{"compound": "methylated amorphous SiO2 with 2.8 × 10¹⁴ Si-CH3/cm² and 1.4 × 10¹⁴ OH/cm² (SiOCH model)", "system": "reaction O-H* + RuCp2 → O-Ru(C5H5)* + CpH (RuCp2 = bis(cyclopentadienyl)ruthenium) at a full inhibitor layer of (dimethylamino)trimethylsilane (bound by SiMe3(NMe2) + H* → SiC3H9* + C2H7N; 0.7 per nm²), 1.45 nm² cell, gas at 10 Pa", "method": "transition-state theory on r2SCAN+rVV10", "remark": "not checked against measurements; one patch of a glass that a learned potential made; the slab may have a lower form; with estimated vibrations", "log10 of the net rate per site in s⁻¹, ignoring competing reactions (150 °C)": -25.7, "log10 of the net rate per site in s⁻¹, ignoring competing reactions (250 °C)": -19.9, "log10 of the net rate per site in s⁻¹, ignoring competing reactions (350 °C)": -16.1}